DFT results

Formula & Case & Theory & Remark & Result \\
\hline
diamond-cubic Ge & Ga-vacancy complex, -3 charge state, lattice parameters fixed at experimental values & r²SCAN & - & 3-atom average of the Ge net atomic charge (Bader) at 5.0 Å from the defect center -0.01 e \\
dimer-reconstructed Si$_{0.5}$Ge$_{0.5}$(100) bearing OH on Si and H on Ge in all dimers, in an alternating left-right pattern along the row & surface Ge atom (bonded to O, 2 Si and Ge; 3.0 Å below the adsorbate-free surface's top heavy atom) beside intact adsorbed RuO4, surface coverage 0.82 nm⁻² & r2SCAN on r2SCAN+rVV10 geometries & one random arrangement of the alloy; at best metastable, as a reacted form is lower; a bond of the surface opens & ground-state partial charge on Ge from Bader analysis 0.12 e; QTAIM charge of Ge in the presence of the core hole, including the hole's charge -0.24 e \\